DFT results

[TM] Nb12TaSb3 (Pmmm, orthorhombic), Ti incorporated on the Nb sublattice (site 3 of 5), doped with 8.33% titanium: electronic density of states near the Fermi level (within about 0.4 eV) = 0.855 states/eV per atom
[HSE] AlInNi2Pd2Ti2 (P-4m2, tetragonal), Ag incorporated on the Pd sublattice, 1 in every 8 substituted: electronic density of states near the Fermi level (within about 0.4 eV) = 0.529 states/eV per atom
[r²SCAN] Pt3HfSe6Te2 (P3m1, trigonal), neutral Pt vacancy (site 3 of 3), supercell of 36 atoms: electronic density of states near the Fermi level (within about 0.4 eV) = 0.334 states/eV per atom
[GGA-PBEsol] D022 Pd3Nb, Au incorporated on the Pd sublattice (site 1 of 2), 1 in every 27 substituted: electronic density of states near the Fermi level (within about 0.4 eV) = 0.503 states/eV per atom
[r²SCAN-L] SnMnSb2O8 (Cmmm, orthorhombic), neutral interstitial O, supercell of 24 atoms (remark: not the ground state): electronic density of states near the Fermi level (within about 0.4 eV) = 0.146 states/eV per atom, spin polarisation near the Fermi level = 82.05 %, total spin magnetic moment of the cell = 9.746 μB, highest spin magnetic moment among all atomic sites = 4.352 μB
[GGA-PBEsol] InCuLa (P31m, trigonal), Sn incorporated on the In sublattice, 1 in every 9 substituted: electronic density of states near the Fermi level (within about 0.4 eV) = 0.638 states/eV per atom
[GGA-PBEsol] L12 Ru3Nb (Pm-3m, cubic), Ge incorporated on the Nb sublattice, doped with 25% germanium: electronic density of states near the Fermi level (within about 0.4 eV) = 1.105 states/eV per atom
[r²SCAN] Cu3NiPt2 (C2/m, monoclinic), Pd incorporated on the Pt sublattice, 1 in every 12 substituted: electronic density of states near the Fermi level (within about 0.4 eV) = 0.651 states/eV per atom
[optB88-vdW] In3Sr2 (Fdd2, orthorhombic): electronic density of states near the Fermi level (within about 0.4 eV) = 0.565 states/eV per atom
[vdW-DF-C09] PtCo5RhIrRu2 (Cm, monoclinic): electronic density of states near the Fermi level (within about 0.4 eV) = 1.425 states/eV per atom, spin polarisation near the Fermi level = -11.86 %, highest spin magnetic moment among all atomic sites = 1.643 μB
[SCAN+rVV10] Al2Mo (Cmcm, orthorhombic), neutral O interstitial defect, supercell of 36 atoms: electronic density of states near the Fermi level (within about 0.4 eV) = 0.304 states/eV per atom
[r²SCAN+rVV10] Rh6HfSi4 (P-6m2, hexagonal), Co incorporated on the Rh sublattice (5-fold site), 1 in every 18 substituted: electronic density of states near the Fermi level (within about 0.4 eV) = 0.394 states/eV per atom
[WC] NbMo2Se4Te2, sheet: electronic density of states near the Fermi level (within about 0.4 eV) = 0.497 states/eV per atom
[N12] Pt5CrP (P4/mmm, tetragonal), neutral Cr antisite on the Pt site (12-fold site), supercell of 28 atoms (remark: doubtful): electronic density of states near the Fermi level (within about 0.4 eV) = 0.753 states/eV per atom, spin polarisation near the Fermi level = 58.82 %, total spin magnetic moment of the cell = 9.236 μB, highest spin magnetic moment among all atomic sites = 2.798 μB
[HSE] MoW4Ta (P2_1/m, monoclinic), neutral W antisite on the Mo site, supercell of 24 atoms: electronic density of states near the Fermi level (within about 0.4 eV) = 0.309 states/eV per atom
[DFT-LDA] Fe4NbTi (F-43m, cubic), Co incorporated on the Fe sublattice, 1 in every 16 substituted: electronic density of states near the Fermi level (within about 0.4 eV) = 1.465 states/eV per atom, spin polarisation near the Fermi level = -10.80 %